First-principles data

When BiSeI [Pnma] (-0.8% uniaxial strain along [010]) is calculated with LDA, the me* is 0.24 m_e.